{"compound": "one Li atom on free-standing graphene with a single C vacancy under 4% biaxial tensile strain", "system": "as adsorbed", "method": "r2SCAN+rVV10", "net Bader charge of Li [e]": 0.90, "m_Hirshfeld(Li) [Bohr magnetons]": 0.09, "M_tot [Bohr magnetons]": 3, "closest Li–C distance [angstrom]": 2.11}
{"compound": "extra Li atom in porous OSG (SiCOH) with CH3:Si = 2:3", "system": "q = 0, mean over supercells", "method": "r²SCAN", "remark": "the glass is a bond-switching model", "Li Bader charge, initial configuration of migration [e]": 0.30, "net magnetic moment (spin) before the hop [Bohr magnetons]": 1, "closest-atom distance from Li at the starting site for migration [angstrom]": 2.05, "network deformation energy of the glass in the initial configuration of the diffusion hop [eV]": 0.20}